DFT results

tetragonal LaY₂In [I-4m2, No. 119] | r2SCAN+SOC | density of electronic states g(E) within roughly 0.2 eV on either side of the Fermi level 1.214 states/eV per atom | Fermi velocity averaged over the Fermi surface 2.542 10⁵ m/s
tetragonal WCr(0 0 1) surface [P4/nmm, No. 129], d_slab = 12.0 Å | HSE06 | E_vac − E_F 4.31 eV
tetragonal LaCo₂P₂(1 0 0) surface [P4/nmm, No. 129], d_slab = 4.0 Å | HSE06 | calculated bandgap 0.00 eV; vs experiment: bulk LaCo2P2 (I4/mmm): band gap = 0 eV (a metal, no gap)
scheelite-type ZrGeO₄ | MACE-MPA-0 (machine-learned potential) | polycrystalline shear modulus in the Voigt-Reuss-Hill approximation 86.26 GPa | VRH-averaged elastic modulus E 227.1 GPa | second-order elastic constant C11 369.4 GPa | second-order elastic constant C12 144.0 GPa | second-order elastic constant C13 137.1 GPa | second-order elastic constant C33 290.2 GPa
orthorhombic Zr₆FeCo₅(0 1 0) surface [Cmmm, No. 65], d_slab = 6.7 Å | EAM (force field) | surface energy γ 2.01 J m-2
monoclinic TiSn₄Se₁₀ [C2/m, No. 12] | r2SCAN+D3(BJ) | V/N 25.6 Å³ per atom
tetragonal Sr₂ScO₃F(1 0 0) surface [P4/nmm, No. 129], d_slab = 8.0 Å | r2SCAN | ionisation energy 4.67 eV
cubic MgRhNiIn(1 1 0) surface [F-43m, No. 216], d_slab = 6.6 Å | HSE06 | E_vac − E_F 4.19 eV
tetragonal La₅InTe₄ [I4/m, No. 87], neutral v_La defect (next to 1 In and 5 Te), 30-atom cell, μ_i = μ_i(pure element) | HSE06 (remark: doubtful: it includes the strain energy of another functional's geometry) | formation enthalpy 2.56 eV
HfSn3S5Se3 [Pm], neutral Se vacancy (next to 1 Hf and 2 Sn), 36-atom cell, from the pure elements | PET-OMat-S (machine-learned potential) (remark: doubtful: it includes the strain energy of another functional's geometry) | formation enthalpy 1.41 eV
hexagonal BaNi₂Al₉ [P6/mmm, No. 191], Zn_Al defect (2-fold site), site fraction 1/18 | r2SCAN | density of electronic states g(E) within roughly 0.4 eV on either side of the Fermi level 0.289 states/eV per atom
monoclinic ZrTi₄Ir(1 0 0) surface [C2/m, No. 12], d_slab = 8.1 Å | r2SCAN | surface energy γ 2.44 J m-2
orthorhombic Hf₂WIrO₈(0 1 0) surface [Cmm2, No. 35], d_slab = 10.2 Å | HISS | calculated bandgap 0.00 eV
tetragonal Ba₂IrO₄(1 0 0) surface [I4/mmm, No. 139], d_slab = 4.0 Å | LDA | density of electronic states g(E) within roughly 0.2 eV on either side of the Fermi level 0.650 states/eV per atom
tetragonal K₂TeBr₄ [I4/mmm, No. 139] | PBEsol | average high-frequency dielectric constant 3.697 | n_avg (long-wavelength limit, mean over directions) 1.923
monoclinic NbMo₂SSe₅ [Cm, No. 8] | SCAN+rVV10 (remark: doubtful: it includes the strain energy of another functional's geometry) | E_f -0.82 eV per atom
Zn2SnSe4 [I-42m], Ti substituting for Sn, 1 in 5 | PBEsol | ΔE_sub -1.35 eV
hexagonal MgNi [P6₃/mmc, No. 194] | LDA (remark: doubtful: it includes the strain energy of another functional's geometry) | E_f -0.15 eV per atom
Mg7ZnSeTe7 [Pmm2] | PET-OMat-S (machine-learned potential) | polycrystalline shear modulus in the Voigt-Reuss-Hill approximation 12.37 GPa | VRH-averaged elastic modulus E 33.31 GPa | maximum zone-centre vibrational frequency of the computational cell 282.8 cm^-1 | energy relative to the composition-weighted average of Mg₈SeTe₇ and Zn₈SeTe₇ in their Pmm2 forms 4.737 meV/atom | Hill-averaged Poisson ratio 0.346 | longitudinal wave velocity of the polycrystalline aggregate 3.714 km s⁻¹
GaAlAsSb [R3m], (11-20) surface, 4.2 Å film | r2SCAN+D4 | electron affinity χ 3.66 eV
orthorhombic SrMgGe(1 0 0) surface [Pnma, No. 62], d_slab = 15.5 Å | r2SCAN | mean distance to the closest neighbouring atom 2.895 Å | slab thickness d between the centres of the outermost atoms 14.75 Å | minimum nearest-neighbour distance 2.597 Å
hexagonal CaAgBi(10-10) surface [P6₃mc, No. 186], d_slab = 12.5 Å | LDA | ionisation energy 4.39 eV
trigonal K₂Pb₂AsSb [P3m1, No. 156] | MACE-MPA-0 (machine-learned potential) (remark: without LO-TO splitting) | highest Γ-point phonon frequency 135 cm^-1
TaMnPt2 [P4/mmm], neutral Pt-on-Ta antisite, 32-atom cell, from the pure elements | PET-OMat-S (machine-learned potential) | formation enthalpy 0.73 eV